Compound, Case, Theory, Remark, Result
normal In-O bond near the interface of a-SiO2 on a-InGaZnO4, "1.8 Å into the amorphous InGaZnO4 from interface 1, total charge 0, reaction: among the atoms of In-O + HF, a step that breaks In-O, In-O, Zn-O, Zn-F, Zn-O and O-H and forms In-O, In-F, Zn-O, Zn-O and O-H", r²SCAN+rVV10, one path at one site in one model; may include a change elsewhere in the stack; not checked against measurements, energy of the initial state relative to the neutral site alone and HF in the gas -0.51 eV; energy of the final state relative to the neutral site alone and HF in the gas -0.55 eV
a regular Zn-O bond near the interface of amorphous HfO2 on amorphous InGaZn4O7, "1.9 Å into the amorphous InGaZn4O7 from interface 2, total charge 0, reaction: among the atoms of Zn-O + HF, a step that breaks Zn-O, Zn-F, O-Hf, Hf-O and O-H and forms Zn-F, O-Hf, O-H and Hf-O", RPBE, one path at one site in one model; may include a change elsewhere in the stack; an end point may not be fully relaxed; not checked against measurements, energy of the initial state relative to the neutral site alone and HF in the gas -0.27 eV; energy of the final state relative to the neutral site alone and HF in the gas 0.11 eV
normal Hf-O bond near the interface of a-HfO2 on a-In2O3, "2.0 Å into the amorphous HfO2 from interface 1, total charge 0, reaction: among the atoms of Hf-O + HF, a step that breaks O-H and forms O-H", HISS, one path at one site in one model; an end point may not be fully relaxed; not checked against measurements, energy of the initial state relative to the neutral site alone and HF in the gas -0.93 eV; energy of the final state relative to the neutral site alone and HF in the gas -0.41 eV
regular Si-O bond near the interface of Si4O5N2 on Si(001), "0.7 Å into the Si from interface 1, total charge 0, reaction: Si-O + HF → Si-F + H-O", HSE06 hybrid DFT, one path at one site in one model; not checked against measurements, energy of the initial state relative to the neutral site alone and HF in the gas 0.52 eV; energy of the transition state relative to the neutral site alone and HF in the gas 0.94 eV; energy of the final state relative to the neutral site alone and HF in the gas -0.58 eV